First-principles data

| crystal | space group | system | theory | remark | valence band maximum below the vacuum level [eV] | experimental value |
|---|---|---|---|---|---|---|
| BeZn3S4 (beryllium zinc sulfide) | I-42m | (100) face, slab thickness = 7.8 Å | r²SCAN+rVV10 | - | 6.56 | - |
| MgBrAt | C2/m | 2D sheet, 2L | HSEsol | - | 6.36 | - |
| Y2CN2O2 | P-3m1 | (11-20) face, slab thickness = 5.5 Å | hybrid DFT (HSE06) | - | 5.06 | - |
| Cd3ZnSTe3 | R3m | (11-20) surface, 6.6 Å film | hybrid DFT (HSE06) | - | 5.88 | - |
| WTi2SiC4 | P3m1 | (11-20) surface, 6.5 Å film | hybrid DFT (HSE06) | doubtful: this k-mesh is coarse for a metal | 4.09 | - |
| KF | Pm-3m | (110) surface, 9.0 Å film | DFT (r2SCAN) | - | 5.77 | KF (Fm-3m): ionisation energy 10.44 eV (photoelectric threshold) |
| La2SeF2Cl2 | R-3m | sheet, 2 layers | vdW-DF2 | - | 6.84 | - |
| CsRbHCl | R3m | (11-20) face, slab thickness = 9.1 Å | DFT (PBEsol) | - | 3.59 | - |
| In2Ga3As2Sb3 | Imm2 | (100) surface, 8.6 Å film | hybrid DFT (HSE06) | - | 4.90 | - |
| Al5P2AsSb2 | Imm2 | (100) face, slab thickness = 4.1 Å | TASK | - | 5.90 | - |
| scandium(III) selenide | Fddd | (001) face, slab thickness = 11.4 Å | DFT (r2SCAN) | - | 5.60 | - |
| CaAl2Te4 (calcium aluminum telluride) | I422 | (100) face, slab thickness = 8.0 Å | sX-LDA | - | 6.20 | - |
| ordered Cd0.2Zn0.8O | I-4 | (100) face, slab thickness = 3.7 Å | DFT (r2SCAN) | - | 6.45 | - |
| La2Zr2O5Te2 | I4/mmm | (101) face, slab thickness = 8.1 Å | DFT (r2SCAN) | - | 3.52 | - |
| BaPdO3 (barium palladium oxide) | P6_3mc | (10-10) face, slab thickness = 4.9 Å | DFT (PBEsol) | - | 3.52 | - |
| Rb2MoO2S2 | C2/c | (001) face, slab thickness = 12.7 Å | optB88-vdW | - | 5.83 | - |
| AgCdInSe3 (silver cadmium indium selenide) | Cm | (010) face, slab thickness = 4.3 Å | vdW-DF3-opt2 | - | 5.61 | - |
| Nb2Mo2O11 | R-3m | sheet, 2 layers | HSE12 | - | 10.16 | - |
| Sc2CF2 | P-3m1 | sheet, 1 layer | r²SCAN+rVV10 | - | 5.16 | - |
| SbSeCl | - | S substituting for Se in a sheet, 1 in 10 | HISS | - | 6.68 | - |
| CuHg2InSe4 (copper mercury indium selenide) | Cm | (010) face, slab thickness = 10.5 Å | PBEsol+D3 | - | 4.77 | - |
| RbKBi2O4 | C2 | (100) surface, 6.5 Å film | DFT (PBEsol) | - | 4.76 | - |
| perovskite BiRhO3 | - | (001) face, slab thickness = 10.6 Å | hybrid DFT (HSE06) | doubtful: the cells may differ in a second way, such as a distortion that only some of them made, so their differences needn't come from the stated change | 5.44 | - |
| CaPtH4 (calcium platinum hydride) | - | slab cut parallel to the (001) plane, thickness t ≈ 10 Å (ordered-cell indices) | DFT (PBEsol) | - | 6.07 | - |